Task: estimate the r²SCAN+rVV10 result for Tl3DyBi2Se6 in C2/m.
Answer: volume 29.2 Å³ per atom

Q: What does r²SCAN+U+rVV10 give for HfVBr6 in P-31m?
A: The volume is 30.0 Å³ per atom.